Computed values

Formula, Symmetry, Method, Result, experiment
rhombohedral Mn₂FeCr₃O₈, #166, r2SCAN+U, shear modulus of elasticity 65 GPa; E-modulus 173 GPa, -
(1-10)-oriented triclinic Y₆Bi₁₇FeO₃₆ surface, #1, DFT (r2SCAN), surface energy per unit area 0.43 J/m^2, -
monoclinic Ce₂NiRu, #14, DFT (r2SCAN), B0 79 GPa, -
CaLa2Bi2, P4/mbm, r2SCAN+rVV10, particle elongation (Gibbs–Wulff construction) 1.15; equilibrium morphology flatness 1; Wulff area ratio A_{hkl}/A_total for the dominant form 27 %; Wulff-averaged surface energy 0.88 J/m^2; nanoparticle formation energy (size 5 nm) -0.849 eV/atom; sphericity of the Wulff shape 0.95, -
tetragonal ordered AlSb₀.₅As₀.₅, #122, HSE06+D3, ΔHf -0.35 eV/atom, -
CuAg, P4/nmm, DFT (r2SCAN), B0 122 GPa, -
tetragonal Cs₂Hg₆S₇, #102, hybrid DFT (HSE06), calculated lowest direct bandgap 1.53 eV, band gap 1.65 eV
(10-11)-oriented rhombohedral Ca₃Pt₂ surface, #148, DFT (r2SCAN), surface energy per unit area 0.71 J/m^2, -